P2Se3 (space group No. 14) / r²SCAN+rVV10 / average atomic basin volume of phosphorus from Bader analysis 20.3 Å3 / average atomic basin volume of selenium from Bader analysis 28.6 Å3
KNaAsSe3 (space group No. 63) / r²SCAN+rVV10 / average atomic basin volume of potassium from Bader analysis 21.9 Å3 / average atomic basin volume of sodium from Bader analysis 9.7 Å3 / average atomic basin volume of arsenic from Bader analysis 19.9 Å3 / average atomic basin volume of selenium from Bader analysis 39.5 Å3
Y4Te3 (space group No. 220) / r²SCAN+rVV10 / average atomic basin volume of yttrium from Bader analysis 18.5 Å3 / average atomic basin volume of tellurium from Bader analysis 37.9 Å3
Li2PaTi2S6 (space group C2/m) / r²SCAN / average atomic basin volume of lithium from Bader analysis 3.8 Å3 / average atomic basin volume of protactinium from Bader analysis 18.4 Å3 / average atomic basin volume of titanium from Bader analysis 10.1 Å3 / average atomic basin volume of sulfur from Bader analysis 28.0 Å3
Y3PdPt8 (space group No. 160) / r²SCAN / average atomic basin volume of yttrium from Bader analysis 14.3 Å3 / average atomic basin volume of palladium from Bader analysis 18.9 Å3 / average atomic basin volume of platinum from Bader analysis 19.5 Å3
Y2Ni4AsP3 (space group P-4m2) / r²SCAN / average atomic basin volume of yttrium from Bader analysis 14.2 Å3 / average atomic basin volume of nickel from Bader analysis 12.2 Å3 / average atomic basin volume of arsenic from Bader analysis 16.6 Å3 / average atomic basin volume of phosphorus from Bader analysis 17.3 Å3
Ba5Rh3 (space group No. 193) / r²SCAN / average atomic basin volume of barium from Bader analysis 29.8 Å3 / average atomic basin volume of rhodium from Bader analysis 36.0 Å3
Cr2ZrO8 (space group P-3m1) / r²SCAN+rVV10 / average atomic basin volume of chromium from Bader analysis 7.0 Å3 / average atomic basin volume of zirconium from Bader analysis 10.2 Å3 / average atomic basin volume of oxygen from Bader analysis 15.8 Å3